When RhSb (rhodium antimonide) (Pnma) is calculated with PBEsol, the net spin moment is 0.0 μ_B/atom.

When alpha-PbO$_2$ is calculated with r2SCAN+rVV10, the net spin moment is 0.0 μ_B/atom.